Within PBEsol+DMFT, tetragonal Nb₂Ga (I4/mmm, No. 139) is found to have a max. long-lived d moment (PM state) of 0.161 Bohr magnetons, a maximum equal-time d-shell moment of 1.740 Bohr magnetons and a quasiparticle mass enhancement of 1.118.
tetragonal Ni₄In₂Sn₅Bi (P4̄2m, No. 111) was studied in PBEsol+DMFT, where its max. long-lived d moment (PM state) equals 0.045 Bohr magnetons, its maximum equal-time d-shell moment equals 0.944 Bohr magnetons and its quasiparticle mass enhancement equals 1.125.
Within PBEsol+DMFT, trigonal Ba₃TaTi₂O₉ (P3̄m1, No. 164) is found to have a max. long-lived d moment (PM state) of 0.207 Bohr magnetons, a maximum equal-time d-shell moment of 1.246 Bohr magnetons and a quasiparticle mass enhancement of 1.340.
Au_Ir (14-fold site) in tetragonal MgTi₂CrIr₂Al₂ (P4̄m2, No. 115) (1 in 8) was studied in PBEsol+DMFT, where its max. long-lived d moment (PM state) equals 1.361 Bohr magnetons and its maximum equal-time d-shell moment equals 2.281 Bohr magnetons.